Calculated properties

Within PBEsol on HSE06 geometries, the F–H complex (F(i)–H(i)) in α-quartz SiO2 (charge -1, spin 1/2, about C1 symmetry, nucleus: O with 2 Si at 1.60 to 1.62 Å, 2.57 Å from the atom with the most spin, the lower in isotropic coupling's size of 2 such) (remark: this charge is never the stable one) is found to have an isotropic hyperfine parameter a for ¹⁷O of -5.64 MHz, an A_dip(¹⁷O) (A∥ = A_iso + 2A_dip) of -2.52 MHz, a ¹⁷O NQCC of -5.06 MHz and a ∫(ρ↑ − ρ↓) dV over the atom's Voronoi cell of 0.014 electrons.

Within PBEsol on HSE06 geometries, Ru in an interstitial position in monoclinic HfO2 (charge +1, spin 1/2, about Ci symmetry, nucleus: O with 4 Hf at 2.13 to 2.28 Å, 3.37 Å from the atom with the most spin, mean of 2 alike) is found to have an isotropic hyperfine parameter a for ¹⁷O of -1.30 MHz, an A_dip(¹⁷O) (A∥ = A_iso + 2A_dip) of -0.72 MHz, a ¹⁷O NQCC of -0.66 MHz and a ∫(ρ↑ − ρ↓) dV over the atom's Voronoi cell of 0.004 electrons.

A vacancy of O in alpha-Al2O3 in R-3c (charge -1, spin 1/2, about C1 symmetry, nucleus: O with 4 Al at 1.82 to 1.97 Å, 1.89 Å from the atom with the most spin) was studied in r2SCAN on HSE06 geometries (remark: this charge is never the stable one; in a test radical the isotropic part was over 25% off the all-electron value), where its isotropic hyperfine parameter a for ¹⁷O equals -60.4 MHz and its A_dip(¹⁷O) (A∥ = A_iso + 2A_dip) equals -5.22 MHz.